Computed values

BN [F-43m], O on N's site next to S on N's site, charge +1, spin 1/2, about Cs symmetry, nucleus: N with 4 B at 1.53 to 1.58 Å, 4.0 Å from the atom with the most spin by PBEsol on HSE06 geometries (remark: this charge is never the stable one) -> a_iso(¹⁴N) 13.3 MHz, axial part b of the ¹⁴N hyperfine interaction (A∥ = a_iso + 2b) 0.47 MHz, local spin population from Voronoi analysis 0.012 electrons
reaction HI* → H* + I* on Ru(0001) precovered with 1.3 PhEt per nm², 1.59 nm² cell, PhEt: ethylbenzene by RPBE//rev-vdW-DF2 (remark: any barrier to entering the layer is left out) -> transition-state energy relative to the gas-phase reactant 0.21 eV
gaseous Mo(iPrCp)2H2, name: dihydridobis(isopropylcyclopentadienyl)molybdenum by G0W0@ωB97X-D3(BJ)//ωB97X-D3(BJ) (remark: not checked against measurements) -> E_B of occupied level 25 (numbered from the HOMO, degenerate levels grouped) 22.3 eV, E_B of occupied level 26 (numbered from the HOMO, degenerate levels grouped) 25.0 eV, E_B of occupied level 27 (numbered from the HOMO, degenerate levels grouped) 26.8 eV
reaction CH3C(O)OOH + SiH2(OH)(GeH3) → CH3COOH + SiH(OH)2(GeH3) in aqueous solution, un-ionized molecules at 1 M in pure water, without explicit solvation by PBE0-D3(BJ)/SMD//B3LYP-D4 (remark: checked against only a few measurements) -> free energy of reaction ΔG_r (T = 25 °C) -432.0 kJ mol⁻¹
reaction Al(C2H5)(Cp)* → Al(C2H5)* + (Cp)* on Al/Ru-terminated RuAl(110) by harmonic transition-state theory on r2SCAN+rVV10//rev-vdW-DF2 (remark: the same calculation in rev-vdW-DF2 missed its lab check on barriers; an adsorbate's ring lies on the surface, and has nearly left its metal; the slab's lower magnetic state isn't used) -> log10 of the forward rate coefficient in s⁻¹ at 200 °C 11.6, log10 of the forward rate coefficient in s⁻¹ at 300 °C 11.9, log10 of the forward rate coefficient in s⁻¹ at 400 °C 12.1
gas-phase CH4 activation by Ni(PF3)3 through oxidative addition to yield NiH(CH3)(PF3)3 by PBE0-D3(BJ)//ωB97X-D3(BJ) (remark: the same calculation in ωB97M-V missed its lab check on transition metals' reaction enthalpies; a species has a lower, rearranged form) -> reaction enthalpy ΔH_r (298 K) 74.7 kJ mol⁻¹
otherwise clean InN(10-10), reaction Al(CH3)2* → AlCH3* + CH3* (decomposition of an adsorbed fragment; the group's CH3 moves to a surface In atom that is three or more bonds from its site, and its Al atom bonds to a surface N atom that is two bonds from its site) at two bonded surface atoms (In-H and N-Al(CH3)2), 1.61 nm² cell by rev-vdW-DF2//r2SCAN+rVV10 (remark: r2SCAN+rVV10 missed its lab check on barriers) -> activation barrier from an intermediate 0.14 eV, reverse activation energy 0.48 eV
gas-phase dissociative electron attachment e⁻ + Zr(SiMe3)(OMe)3 → Zr(SiMe3)(OMe)2⁻ + OCH3 by B2GP-PLYP-D3(BJ)//ωB97X-D3(BJ) (remark: not checked against measurements; a ground state's spin is unsure) -> minimum energy thermochemically required for the reaction at 0 K 4.90 eV